First-principles data

r²SCAN gives orthorhombic CdBeSeTe (space group Pmm2) (+1% uniaxial strain along [001]) a calculated bandgap of 1.42 eV.

DD-r2SCANH predicts that rhombohedral InBiO₃ (space group R3̄) has a calculated bandgap of 3.31 eV.

DFT-LDA predicts that delafossite GaCuO₂ (space group R3̄m) (+1.6% uniaxial strain along [0001], other dimensions held) has a strain-induced change in total energy of 4.464 meV atom⁻¹ and a stress along the uniaxial loading direction (positive for tension) of 8.381 GPa.

optB86b-vdW predicts that Au4AgIn (space group C2/m) (-0.8% uniaxial strain along [001]) has a mean density of states in a window of roughly ±0.2 eV centred on EF of 0.307 states/eV per atom.

HSE predicts that tetragonal Ag₂MgSiSe₄ (space group I4̄2m) has a volume of 25.4 Å3/atom.

TASK gives triclinic Rb₂Sb₂SSe₃ (space group P1) a hole effective mass mh* harmonically averaged over directions of 2.005 m_0.

GGA-PBEsol gives tetragonal Zr₂HfSiO₈ (space group I4̄2m) (at 20 GPa) (remark: without LO-TO splitting) an ω_max(Γ) of 892 1/cm.

GGA-PBEsol predicts that rhombohedral AlGaIrCa (space group R3m) has a single-crystal elastic constant C13 of 28.22 GPa, a single-crystal elastic constant C33 of 92.95 GPa, a single-crystal elastic constant C44 of 24.81 GPa, a direction-averaged ωp of 4.394 eV, an intraband plasma energy for polarisation parallel to the basal plane of 5.287 eV and a c-axis unscreened plasma energy of 1.421 eV.

GGA-PBEsol gives monoclinic YRb₂SbTe₄ (space group P2/m) (remark: without LO-TO splitting) an ω_max(Γ) of 170 1/cm.

r2SCAN+rVV10 predicts that monoclinic Pb₂TeBrCl (space group C2/m) has an electron band mass of 0.25 m_0.

HSE06+D3 gives SiCl3 (space group R-3) (at 2 GPa) a length of lattice vector a of 5.989 Å, a c of 19.98 Å, a crystallographic density Dx of 2.158 g/cm3, an average nearest-neighbor distance of 2.020 Å, a d_min(Si–first shell) of 2.020 Å and a maximum first-shell bond length around silicon of 2.020 Å.

r²SCAN gives trigonal ZnVCaF₆ (space group P312) (+3.6% biaxial strain in the (0001) plane) a volume of 13.4 Å3/atom.